Calculated properties

formula; symmetry; system; theory; work function [eV]
orthorhombic TiTaMo4; Cmmm; (100)-oriented surface, 4.4 Å slab; PBEsol; 4.5
orthorhombic Sc2Co2Zn; Immm; (100)-oriented surface, 5.9 Å slab; r2SCAN+rVV10; 4.1
tetragonal AgCuTeO; P4/nmm; (100)-oriented surface, 3.8 Å slab; PBEsol; 5.0
Ti2GaN; -; (11-20) slab, ≈9-Å-thick layer, indices in the ordered crystal's lattice basis; r2SCAN; 3.2